Simulation summary

Within r2SCAN, Ir-193 Mossbauer data on Sr3Ir4In4 (I-43m) is found to have a quadrupole splitting ΔEQ of Ir of -2.21 mm/s, a Vzz(Ir) of -14.3 ×10²¹ V/m² and a η of the EFG at Ir of 0.00.

Within HSE06+SOC, hole transport in LaCuSi (P6_3/mmc) is found to have a Seebeck coefficient at 600 K and a carrier concentration of 1e+21 cm⁻³ of -10 μV K⁻¹.

Within r2SCAN+SOC, Ti3FeAs2 (P-4m2) is found to have a magnetocrystalline anisotropy constant of 0.0099 MJ/m³ and a magnetic anisotropy ΔE of 0.0056 meV per magnetic atom.

AuAsTe4 (C2/m) was studied in r2SCAN+rVV10, where its second-order elastic constant C44 equals 12.4 GPa, its second-order elastic constant C15 equals 1.5 GPa, its second-order elastic constant C25 equals -0.9 GPa and its second-order elastic constant C35 equals 1.6 GPa.